Sc₂Ti₃N₄ (P-3m1), +2% biaxial strain parallel to (0001)
functional: SCAN
average DOS within approximately ±0.2 eV of the Fermi level: 0.418 states/eV per atom

In5GaP5As (P3m1)
functional: PET-OMAD-S (machine-learned potential)
atomic volume: 25.0 Å3/atom

TaNbBi₂P₂ (Pm)
functional: SevenNet-l3i5 (machine-learned potential)
remark: doubtful: it relaxed to a cell whose proportions differ from the given one's by over 8%
lowest zone-center optical phonon frequency (negative if imaginary): 27.80 cm⁻¹

Ga7AlTe2Se6 (P3m1), -2% uniaxial strain along [1-100]
functional: rev-vdW-DF2
average electron effective mass: 0.39 m_e

IrPt₄Ag₃ (P3m1), +1.5% biaxial (0001) strain at constant perpendicular cell length
functional: DFT-PBEsol
avg. NN distance r_NN: 2.778 angstrom
shortest Ag–neighbor distance in the first coordination shell: 2.797 angstrom
d_max from Ag to its first coordination shell: 2.923 angstrom

ordered MgS₀.₁₂₅Se₀.₈₇₅ (P3m1), -4.5% biaxial strain parallel to (0001)
functional: DFT-PBEsol
atomic volume: 24.4 Å3/atom

MgCd₂Zn₂O₅ (I-4m2)
functional: MACE-MPA-0 (machine-learned potential)
lowest zone-center optical phonon frequency (negative if imaginary): 53.91 cm⁻¹

MgSn₂CdTe₄ (P2/m)
functional: DFT (r2SCAN)
density: 6.135 g cm⁻³
avg. NN distance r_NN: 3.060 angstrom
unit cell dimension a: 7.582 angstrom
lattice constant b: 4.396 angstrom
unit-cell parameter c: 7.631 angstrom
β (conventional cell): 109.7 °